Simulation summary

Within r2SCAN+U+V (U and V by linear response), LiFeF4 (space group I41md) (element: Fe) is found to have a largest magnetic moment on any atom calculated with r2SCAN+U+V of 4.02 μ_B.
Within DFT (r2SCAN), Ce$_3$Ru$_7$Si$_6$ (space group #65) is found to have a mean atomic volume of 17.1 Å3/atom.
Within DFT (r2SCAN), BaAl2Ge2 (space group Pnma) is found to have a mass density of 4.64 g/cm3, an E$_{hull}$ (compound itself excluded from the hull) of -116 meV/atom, an E$_{coh}$ of 3.89 eV atom⁻¹ and a DOS(E$_F$) of 0.05 per eV per atom.
AgAlSi$_2$O$_6$ (space group #15) was studied in DFT (PBE), where its mean atomic volume equals 10.8 Å3/atom.
ScRu2Al (space group Fm-3m) was studied in DFT (r2SCAN), where its B$_0$ equals 180 GPa.
Within DFT (r2SCAN), Co$_3$PtN (space group #221) is found to have a max. atomic moment of 1.70 μ_B, a spontaneous magnetization of 1.20 T, a modulus of the electron spin polarization P(E$_F$) of 84 % and an energy by which FM order is favored over the best competing order of 81.4 meV per magnetic atom.
LaCoGe (space group #129) was studied in DFT (PBE), where its B$_0$ equals 60 GPa.
CsFe$_2$O$_4$ (space group #190) was studied in r2SCAN+U, where its heat of formation equals -1.53 eV atom⁻¹.
Within DFT (r2SCAN), NaSiBO$_4$ (space group #82) is found to have a mass density of 2.79 g/cm3 and an E$_{coh}$ of 6.05 eV atom⁻¹.
Sc3Ni2CdAl3 (space group P-6) was studied in DFT (r2SCAN), where its B$_0$ equals 103 GPa.
Within DFT (r2SCAN), K$_3$Ag (space group #225) is found to have a net spin moment of 0.00 μB/atom.
La$_4$O$_4$(O$_2$)F$_2$ (space group #25) was studied in DFT (r2SCAN), where its mass density equals 5.71 g/cm3 and its E$_{coh}$ equals 6.47 eV atom⁻¹.